Simulation summary

formula; space group; functional; formation energy referenced to the C2/m phases of SrMg5Te6 and SrMg5Se6 [meV atom⁻¹]
monoclinic Mg5SrTe2Se4; C2; HSE; 25.65